SevenNet-0 (machine-learned potential) gives AuCu3-type YIn₃ a bulk modulus of 52 GPa.
MACE-MPA-0+D3(BJ) (machine-learned potential) gives Mo2S3Te (Imm2) a bulk modulus of 64 GPa.